Within r2SCAN, CaIr6Si4 (#187) is found to have an elastic stiffness C11 of 399 GPa, an elastic stiffness C12 of 168 GPa, an elastic stiffness C13 of 180 GPa, an elastic stiffness C33 of 370 GPa and an elastic stiffness C44 of 115 GPa.
inverse Heusler Mn2NiGa (#216) was studied in r2SCAN, where its elastic stiffness C11 equals 124 GPa, its elastic stiffness C12 equals 120 GPa and its elastic stiffness C44 equals 107 GPa.